First-principles data

| Compound | Symmetry | Case | Theory | Remark | Result |
|---|---|---|---|---|---|
| orthorhombic ordered Hg0.4Zn0.6Se | Imm2 | - | Stillinger-Weber (force field) | - | compression modulus 59 GPa |
| rhombohedral Sc2Co3Ga | R-3m | neutral O interstitial defect, 24-atom cell, chemical potentials of the pure elements | r2SCAN+rVV10 | doubtful: it includes the strain energy of another functional's geometry | E_f -4.70 eV |
| Mg2MnI6 | P-31m | sheet, 1 layer | r2SCAN | doubtful: it includes the strain energy of another functional's geometry | formation enthalpy -1.24 eV per atom |
| orthorhombic ZrNbCN | Pmm2 | neutral Zr vacancy (next to 2 C and 4 N), 32 atoms/cell | PBEsol | - | D(E) averaged from about 0.4 eV below to about 0.4 eV above EF 0.332 states/eV per atom |